Computed values

transition-state theory on rev-vdW-DF2//r2SCAN+rVV10 run on (0001) face of beta-Si3N4 with a mixed termination of 6.0 Cl and 6.0 NH per square nanometre, reaction Cl* + aniline → NHPh* + HCl, 1.50 nm² cell, gas at 10 Pa (remark: this method missed its lab check on sticking probabilities) finished: activation energy for reaction out of the adsorbed state from the Arrhenius equation at 250 °C = 1.67 eV, log10(k/s⁻¹) from the adsorbed state at 250 °C = -5.5, log10(k_−1/s⁻¹) for the reverse step at 250 °C = -1.8, base-10 logarithm of the reactive sticking coefficient, 250 °C = -19.4
transition-state theory on rev-vdW-DF2//r2SCAN+rVV10 run on a-Al2O3 (7.2 OH/nm²), reaction [C5H9O2]* + MoCl5 → Cl* + [C5H9O2]MoCl4* at a full inhibitor layer of pivalic acid (bound by tBuCOOH + OH* → C5H9O2* + H2O; 3.6 per nm²), 1.11 nm² cell, gas at 10 Pa (remark: not checked against measurements; from a constrained structure, not a true saddle; one patch of a glass that a learned potential made; the slab has a lower form; with estimated vibrations) finished: activation energy for reaction out of the adsorbed state from the Arrhenius equation at 400 °C = 3.64 eV, log10(k/s⁻¹) from the adsorbed state at 400 °C = -16.9, base-10 logarithm of the reactive sticking coefficient, 400 °C = -31.8
transition-state theory on optB88-vdW//r2SCAN+rVV10 run on pristine Cu(111), reaction Hf(OiPr)4 → C12H27HfO4* + H* (by C-H scission; Hf(OiPr)4 = tetraisopropoxohafnium) at a full inhibitor layer of aniline (bound by aniline → C6H6N* + ½ H2; 5.4 per nm²), 1.48 nm² cell, gas at 10 Pa (remark: not checked against measurements; a higher saddle may lie on the way; a surface atom is drawn up, over an unknown barrier; an unconfirmed saddle; the inhibitors move aside, over an unknown barrier; with estimated vibrations) finished: activation energy for reaction out of the adsorbed state from the Arrhenius equation at 250 °C = 2.29 eV, log10(k/s⁻¹) from the adsorbed state at 250 °C = -10.2, log10(k_−1/s⁻¹) for the reverse step at 250 °C = 8.2, base-10 logarithm of the reactive sticking coefficient, 250 °C = -20.5
transition-state theory on HSE06-D3(BJ)//r2SCAN+rVV10 run on a-Ta2O5 (4.7 OH/nm²), reaction [C4H9O3P]H* + Hf(NMe2)4 → [C4H9O3P]Hf(NMe2)3* + HNMe2 (Hf(NMe2)4 = tetrakis(dimethylamido)hafnium) at a full inhibitor layer of butylphosphonic acid (bound by BuPO3H2 + OH* → PC4H10O3* + H2O; 4.7 per nm²), 1.27 nm² cell, gas at 10 Pa (remark: not checked against measurements; an unconfirmed saddle; one patch of a glass that a learned potential made; the slab has a lower form; with estimated vibrations) finished: activation energy for reaction out of the adsorbed state from the Arrhenius equation at 250 °C = 1.14 eV, log10(k/s⁻¹) from the adsorbed state at 250 °C = -0.1, base-10 logarithm of the reactive sticking coefficient, 250 °C = -14.4